DFT-HSE06 gives the (100) surface of SrPt2ZnGe [I-4m2] (10.8 Å film) (remark: doubtful: it includes the strain energy of another functional's geometry) an E_surf of 0.97 J m-2.